DFT results

When a (112̄) slab of Pb₄Zr₃TiO₁₂ [Cm, #8] is calculated with r2SCAN, the surface energy γ is 1.00 J/m^2.
When a (101̄1) slab of RbHg₃Cd₃GeAs₃S₁₂ [R3, #146] is calculated with r2SCAN+rVV10, the surface energy γ is 0.50 J/m^2.